- Ti₂ZrBa₃S₉ in P4mm: SevenNet-l3i5 (machine-learned potential) formation energy -1.7 eV atom⁻¹
- Ta₈C₅ in R-3m, +1.5% uniaxial strain along [0001]: MACE-MPA-0 (machine-learned potential) strain energy 2.709 meV/atom, uniaxial stress σ (positive in tension) 4.432 GPa